With B2GP-PLYP-D3(BJ)//ωB97X-D3(BJ), we obtain for the gas-phase dissociation Bi(NH2) → Bi + NH2 (remark: not checked against measurements) a bond dissociation energy at 0 K of 2.02 eV.

With r2SCAN meta-GGA, we obtain for interstitial C near the interface of SiO2 on 4H-SiC(11-20) (4.7 Å into the amorphous SiO2 from interface 1, bonded to 2 O + 1 Si at charge +2, bonded to 1 O + 2 Si at charge -2) (remark: one site in one model; one charge is only metastable; not converged with the cell's size; the same calculation in HSE06 missed its lab check) a (-1/-2) charge transition level above the VBM of 4H-SiC of 3.11 eV.

With LC-ωPBE-D3(BJ)/SMD//B3LYP-D4, we obtain for HF attack in aqueous solution that breaks the Si–Si bond of SiF2-Si on a (100)-type edge of a ten-atom silicon cage passivated with hydrogen (3 additional explicit H₂O, etchant at 1 mol L⁻¹, associative reaction path) (remark: this method missed its lab check; B3LYP-D4 and ωB97M-V disagree, so the saddle may be misplaced) an overall free-energy barrier ΔG‡ (25 °C, largest climb from the reactants or any earlier minimum) of 85.6 kJ mol⁻¹ and a common logarithm of the transition-state theory (TST) rate per bond per second in 1 molar etchant at 25 °C of -2.2.

Calculations on Zr on Ti's site in tetragonal BaTiO3 in P4mm (with the pure elements as reservoirs) with rev-vdW-DF2 with HSE06 band edges (remark: the perfect host is probably unstable at 0 K; not checked against measurements) yield a formation energy ΔEf with the Fermi level at the center of the bandgap of -0.67 eV and a favored charge state for the Fermi level at the gap center of 0.00 e.

Calculations on an In-on-C substitution in zinc-blende SiC (defect charge +2, spin moment 3 μB, concentration 1·10²⁰ cm⁻³, neglecting scattering by free electrons and holes) with HSE06 (partly with r2SCAN force constants) + T-matrix and Boltzmann transport (remark: the same calculation in r2SCAN missed its lab check on dopants that give free carriers; the defect's scattering is probably a little low; leaves out scattering by the defect's spin or reorientation; from a small supercell, whose images affect the defect strongly) yield a mode-averaged phonon-defect scattering rate at 2 THz with only the interatomic force constants (IFCs) perturbed of 0.27 ns⁻¹, a mode-averaged phonon-defect scattering rate at 3 THz with only the interatomic force constants (IFCs) perturbed of 1.5 ns⁻¹, a mode-averaged phonon-defect scattering rate at 4 THz with only the interatomic force constants (IFCs) perturbed of 7.3 ns⁻¹, a mode-averaged phonon-defect scattering rate at 6 THz with only the interatomic force constants (IFCs) perturbed of 220 ns⁻¹, a mode-averaged phonon-defect scattering rate at 8 THz with only the interatomic force constants (IFCs) perturbed of 160 ns⁻¹ and a mode-averaged phonon-defect scattering rate at 12 THz with only the interatomic force constants (IFCs) perturbed of 130 ns⁻¹.

Calculations on an Y-on-Ge substitution in rutile GeO2 (charge-state-specific ground-state geometry) with r2SCAN meta-GGA (remark: not checked against measurements) yield a lowest principal elastic dipole moment at charge -1 and EF = Ev (positive sign: defect expands the lattice) of 15.2 eV, a middle of the three eigenvalues of the elastic dipole P, charge state q = -1, Fermi level pinned at the VBM, P > 0 for expansion of 31.8 eV and a largest elastic dipole eigenvalue at charge -1, Fermi energy at the valence-band maximum (positive if the lattice expands) of 33.9 eV.

With r2SCAN meta-GGA, we obtain for InP in #216 (sheared along [11-2] on the (111) plane with hydrostatic pressure held at 4 GPa, remaining stresses relaxed, stress and strain referenced to the hydrostatically compressed crystal) a ΔH_strain at 21% shear strain of 66.4 meV atom⁻¹, a ΔH_strain at 24.5% shear strain of 85.9 meV atom⁻¹, a ΔH_strain at 28% shear strain of 106.6 meV atom⁻¹, a ΔH_strain at 31.5% shear strain of 128.1 meV atom⁻¹, a ΔH_strain at 35% shear strain of 149.7 meV atom⁻¹ and a ΔH_strain at 38.5% shear strain of 171.1 meV atom⁻¹.

With PBEsol ΔSCF on r2SCAN+rVV10 geometries, we obtain for a surface Co atom (bonded to 9 Co, and to Si of the adsorbate; 0.1 Å above the adsorbate-free surface's top heavy atom; one of 2 alike) beside reacted SiHMe3 (split into C3H9Si (on Co) and H (on Co)) on adsorbate-free Co(0001) (adsorbate coverage of 1.19 per nm²) (remark: its lab check passed, but had no case like this; its calibration, in a metal, may not carry over; other products may be lower; about the mean of a spin-split line) a Co 2p3/2 core-electron binding energy (CEBE) from EF on a scale anchored to one measured line of 778.16 eV.

With r2SCAN meta-GGA, we obtain for a Ga atom (bonded to 5 O; 3.92 Å from the defect) at an O vacancy (charge +2; the missing O was bonded to 2 In, 1 Ga and 1 Zn; nearest metals Zn at 2.2 Å, Ga at 2.4 Å, In at 2.4 Å, In at 2.6 Å and Zn at 3.5 Å) in amorphous In-Ga-Zn-O (In:Ga:Zn = 2:1:1) (remark: not checked against measurements; a learned potential made the glass; without the cell's charged background, about 0.2 eV higher per unit of positive charge; with the core hole its sign may differ) a Ga 1s binding energy shift in the initial-state approximation, relative to the Ga mean in the pristine film of 0.17 eV and an initial-state gallium 1s core-electron binding energy minus that of the same atom without the defect of 0.30 eV.

Calculations on the etch step (*Ge)2GeF2 + HF(g) + H2O(g) → (*Ge)GeF3 + *GeH + H2O(g) (HF breaking the Ge-Ge back bond, with H2O as the proton's relay; once the site has reacted with 1 HF) on Si0.5Ge0.5(100)-(2×1) slab with every dimer atom bonded to a single H (1.22 nm² slab cell) with rev-vdW-DF2//r2SCAN+rVV10 (remark: not checked against measurements; one random arrangement of the alloy) yield a coadsorption energy of the two molecules before reaction (negative = bound) of -0.92 eV, an energy change of reaction, separated reactants to products after desorption of 0.02 eV, a ΔE_rxn (separated reactants → adsorbed products, before desorption) of -0.33 eV and an energy change on desorption of the gaseous product of 0.35 eV.

With r2SCAN+rVV10, we obtain for a surface Ni atom (bonded to 6 Al and 4 Ni, and to Si of the adsorbate; 0.1 Å below the adsorbate-free surface's top heavy atom) beside intact adsorbed SiH3 on NiAl(110) (clean surface) (adsorbate coverage of 1.08 per nm²) a smallest bond length d(Ni–Al) of 2.42 Å, a longest Ni–Al bond of 2.52 Å, a minimum bond distance r_min(Ni–Ni) of 2.76 Å, a longest Ni–Ni bond length of 2.94 Å and a Ni(surface)-Si(adsorbate) bond distance of 2.27 Å.

With r2SCAN+rVV10 on rev-vdW-DF2 geometries, we obtain for an ordered monolayer of the silanetriol C11H24O3Si (O-H* + R-Si(OH)3 → O-Si(OH)2R* + H2O, R = undec-10-enyl) on (0001) plane of low quartz (α-SiO2) with a silanol number of 9.7 OH/nm² (all geminal) (remark: this kind of calculation missed its lab check; the silanes aren't cross-linked; at one density or more, includes a rearrangement of the surface) a more stable of the coverages 3.25 and 4.87 by energy per molecule of 4.87 molecules/nm².

With DFT (PBEsol), we obtain for the band of the symmetric Cu-N stretch of NH bonded to C and two Cu (one mode per cell) at the reacting site after the step aniline → NHPh* + H* (aniline dissociates at a bond to H) on adsorbate-free Cu(111) (0.9 nm² per periodic cell) (remark: not checked against measurements; the product may have lower forms) an IR intensity per cell with the field normal to the surface of 4.6 km/mol.

Calculations on an O atom (of a hydroxyl; neighbours Ga at 1.92 Å (which has 5 O), Zn at 2.00 Å (4 O); H at 0.995 Å; 1.0 Å from the defect) at interstitial H (charge +1; as a hydroxyl; nearest metals Ga at 2.3 Å, Zn at 2.5 Å, Zn at 2.9 Å, In at 3.0 Å and In at 3.1 Å) in amorphous In-Ga-Zn-O (In:Ga:Zn = 2:2:1) with r2SCAN meta-GGA (remark: not checked against measurements; a learned potential made the glass; without the cell's charged background, about 0.2 eV higher per unit of positive charge; with the core hole its sign may differ) yield an O 1s binding energy shift in the initial-state approximation, relative to the O mean in the pristine film of 0.81 eV and an initial-state oxygen 1s core-electron binding energy minus that of the same atom without the defect of 1.12 eV.

With scalar-relativistic CCSD(T), we obtain for a free pair of neutral sodium and nickel atoms (lowest-lying state found, classical elastic scattering, repulsive part of the interaction, vs. relative kinetic energy) (remark: not checked against measurements; less sure, as one determinant describes the pair poorly) an elastic momentum-transfer cross section Qm at 100 eV of 2.67 Å², an elastic momentum-transfer cross section Qm at 300 eV of 1.55 Å², an elastic momentum-transfer cross section Qm at 1000 eV of 0.729 Å² and an elastic momentum-transfer cross section Qm at 3000 eV of 0.337 Å².

With LAK on r2SCAN geometries, we obtain for a Ga atom (neighbours O at 1.81, 1.88, 1.88 and 1.91 Å; nearest metal Ga at 3.08 Å; 4.9 Å from the defect) at an O vacancy (charge +1; the missing O was bonded to 3 Ga; nearest metals Ga at 1.7 Å, Ga at 1.9 Å, Ga at 2.6 Å, Zn at 3.4 Å and Ga at 3.4 Å) in amorphous In-Ga-Zn-O (In:Ga:Zn = 1:4:1) (remark: a learned potential made the glass; this form is never the stable one in HSE06) a local s spin magnetization inside the PAW sphere of 0.001 electrons, a p-electron spin moment of the atom within its PAW sphere of 0.001 electrons and a net spin of d character in the atom's projector augmented-wave sphere of 0.001 electrons.

With rev-vdW-DF2 with HSE06 band edges, we obtain for an In-on-Sr substitution in cubic TiSrO3 in #221 (atoms exchanged with reservoirs of the pure elements) (remark: not checked against measurements) a formation energy ΔEf with the Fermi level at the center of the bandgap of 4.48 eV and a favored charge state for the Fermi level at the gap center of 1 e.

Calculations on a B-on-Sb substitution in zinc-blende InSb in #216 with r2SCAN+rVV10 yield a Bader charge on B for defect charge state q = -2 of -0.74 e.

With scalar-relativistic r2SCAN, we obtain for a free pair of neutral sulfur and krypton atoms (lowest-lying electronic state obtained) a highest occupied orbital eigenvalue εH at 0.5 Å of -3.35 eV, a highest occupied orbital eigenvalue εH at 0.6 Å of -4.41 eV, a highest occupied orbital eigenvalue εH at 0.7 Å of -4.18 eV, a highest occupied orbital eigenvalue εH at 0.8 Å of -3.20 eV, a highest occupied orbital eigenvalue εH at 0.9 Å of -3.89 eV and a highest occupied orbital eigenvalue εH at 1 Å of -3.97 eV.

With ωB97X-D3(BJ), we obtain for gaseous AlH2(OiPr) (name: dihydrido(isopropoxo)aluminium) a center-to-ligand Al-H separation of 1.585 Å, a r(Al-O) of 1.690 Å, a θ(H–Al–H) of 124 deg, a minimum H-Al-O angle of 117 deg and a max. bond angle H-Al-O of 119 deg.

With harmonic transition-state theory on optB88-vdW//rev-vdW-DF2, we obtain for the reaction Al(CH3CH(CH3)O)(CH3)2* → Al(CH3CH(CH3)O)(CH3)* + CH3* on Al-terminated Al3Ti(110) (remark: the same calculation in rev-vdW-DF2 missed its lab check on barriers; no saddle, as the path falls straight to the products; a reactant or product has no intact minimum) a common logarithm of the rate constant of the back reaction in s⁻¹ per site, at 300 °C and unit coverages of 11.2.

With rev-vdW-DF2, we obtain for SiH4 adsorbed on Ni-terminated δ-Ni2Si(100) (axes b < a < c) precovered with 1.9 (EtCp) per nm² (slab cell with a surface area of 1.57 nm²) (remark: this method missed its lab check on clean surfaces; it may split as it lands) an adsorption energy E_ads (negative = bound) of -1.33 eV.

With r2SCAN + harmonic transition-state theory on rescaled RPBE geometries and vibrations, we obtain for Cl diffusing interstitially in Ni in #225 (FM order, Cl2 atmosphere at 1 bar, ideal dilute solution model, compound phases excluded) (remark: not checked against measurements; this functional tends to overestimate metals' moments) a log10 permeability in atoms/(m·s) at 100 °C of -55.6, a log10 permeability in atoms/(m·s) at 400 °C of -22.9 and a log10 permeability in atoms/(m·s) at 800 °C of -7.7.

With B2GP-PLYP-D3(BJ)//ωB97X-D3(BJ), we obtain for the gas-phase dissociative electron attachment e⁻ + Sr(allyl)2 → Sr(allyl) + allyl⁻ (remark: not checked against measurements) a thermodynamic energy threshold E_thr at 0 K of 1.96 eV.

With r2SCAN+rVV10, we obtain for the band of the antisymmetric N-C stretch of CH3 bonded to N (mixed with the skeletal bend at Hf bonded to five N; 2 modes per cell) at the reacting site after the step N-H* + Hf(NMe2)4 → N-Hf(NMe2)3* + HNMe2 on AlN(10-10) with 1 ML NH2 atop surface Al and 1 ML H atop surface N (one per site) (0.9 nm² per periodic cell) (remark: not checked against measurements; noisy force constants; the product may have lower forms) an IR intensity per cell with the field normal to the surface of 17 km/mol.

With HSE06 hybrid DFT, we obtain for a substitutional Ta atom in c-Si (charge: 0 e, spin state: S = 1/2, approximate point group: -42m (D2d)) a net spin magnetization summed over all Si sites of 0.27 electrons and a net spin magnetization summed over all Ta sites of 0.73 electrons.

Calculations on the gas-phase reaction ZnCl(NHiPr) → ZnHCl + HN=CMe2 with transition-state theory on ωB97M(2)//PBE0-D3(BJ) (remark: not checked against measurements) yield a log10 k∞ (s⁻¹) at 200 °C of -5.6, a log10 k∞ (s⁻¹) at 300 °C of -2.3 and a log10 k∞ (s⁻¹) at 400 °C of 0.0.

Calculations on wurtzite Al0.75Sc0.25N with Gd on 4.17% of the cation sites (stress-free, one quasi-random Al34Sc12Gd2N48 cell) with r2SCAN+rVV10 yield a mean Al charge state from Bader partitioning, positive for electron loss of 2.49 e, a mean Sc charge state from Bader partitioning, positive for electron loss of 1.89 e, a mean Gd charge state from Bader partitioning, positive for electron loss of 1.86 e and a mean N charge state from Bader partitioning, positive for electron loss of -2.31 e.

With rev-vdW-DF2, we obtain for the B_Si defect 2.6 Å beneath the Si-terminated MnP-type RhSi(011) surface (lattice parameters b < a < c) a signed vertical distance of B above the clean slab's top atoms of -2.63 Å, a distance of B from the ideal lattice position of 0.19 Å, a d_min(B–Rh) of 2.16 Å, a net charge on boron (Bader partitioning) of 0.12 e and a greatest distance moved by a host atom of 0.39 Å.

With ωB97M-V//ωB97X-D3(BJ), we obtain for the H⁻ + HOPHO2⁺ (rearranged) ion-pair channel of gas-phase H3PO3 under electron impact (parent molecule: phosphonic acid) (remark: not checked against measurements) a thermodynamic energy threshold E_thr at 0 K of 11.18 eV.

Calculations on an O atom (bonded to 3 In and 1 Zn; 3.88 Å from the defect) at interstitial H (charge -1; as H on metal; nearest metals In at 1.8 Å, Zn at 2.3 Å, In at 2.8 Å, Zn at 3.0 Å and Zn at 3.1 Å) in amorphous In-Ga-Zn oxide (In:Ga:Zn = 4:2:3) with r2SCAN meta-GGA (remark: such values missed their lab check; a learned potential made the glass; usually not the lowest form at this charge) yield an oxygen-17 quadrupolar coupling C_Q of -1.94 MHz and an EFG tensor asymmetry of 0.64.

With r2SCAN+rVV10, we obtain for the reaction C4H7O2* + H* → C3H8 + CO2* at a full inhibitor layer of butanoic acid (bound by nPrCOOH + OH* → C4H7O2* + H2O; 5.0 per nm²) on a-HfO2 with a surface OH coverage of 6.7 per nm² (in-plane cell area 1.19 nm²) (remark: this method missed its lab check on layers' densities and losses; one patch of a glass that a learned potential made) a reaction barrier of 3.01 eV.